First-principles data

Task: estimate the SevenNet-l3i5 (machine-learned potential) result for a nanosheet of PbFI (biaxial strain ε∥ = -1.5%).
Answer: strain energy per atom 2.035 meV atom⁻¹ and average in-plane stress (tensile positive) -0.741 N/m

Task: estimate the PET-OMAD-S (machine-learned potential) result for ZnIn2Te4 [I-4] (+0.5% biaxial strain in the (001) plane).
Answer: strain energy per atom 0.223 meV atom⁻¹ and average in-plane stress (σxx + σyy)/2 (tensile > 0) 0.203 GPa